According to PBEsol ΔSCF on r2SCAN+rVV10 geometries, a surface W atom (bonded to 10 W, and to C of the adsorbate; level with the adsorbate-free surface's top heavy atom) beside the adsorbed product of the step Et* → CH2=CH2* + H* (earlier: Et is adsorbed alone) on adsorbate-free W (110) facet (coverage 0.88 × 10¹⁴ cm⁻²) (remark: its lab check passed, but had no case like this; the product may have lower forms) has a W 4f7/2 BE (vs. E_F, one-point calibration to experiment) of 31.28 eV and a W 4f7/2 CLS relative to the substrate component of -0.11 eV.
At the r2SCAN+rVV10 level, initially bare rutile GeO2(110), after adsorbing 1.9 HBr per nm² (1.07 nm² cell) (remark: sensitive to the slab's thickness) shows a shift of the vacuum level from the unmodified surface, relative to the potential deep in the slab of -0.24 eV.
According to r2SCAN ΔSCF, a Fe_i center in 4H-SiC (space group P6_3mc) (4H polytype, charge +2, atom: Si with 4 C at 1.79 to 1.96 Å and 1 Fe at 2.11 Å, 2.1 Å from the defect) (remark: such values missed their lab check; the frozen core may make Si's shifts 10 to 20% too large) has a silicon 2p core-electron binding energy minus its value at the same site in the defect-free lattice of 1.24 eV, a Si 2p BE shift referenced to the mean over Si sites in the pristine host of 1.26 eV, an initial-state contribution to the Si 2p core-level shift relative to the same site in the perfect crystal of 1.36 eV and a final-state contribution to the Si 2p core-level shift relative to the same site in the perfect crystal of -0.12 eV.
At the rev-vdW-DF2 level, the step in which adsorbed CHC and adsorbed O react to give adsorbed C2 and adsorbed OH on Rh(100) (remark: this method missed its lab check) shows a ΔE‡ from the separately adsorbed reactants of 1.20 eV.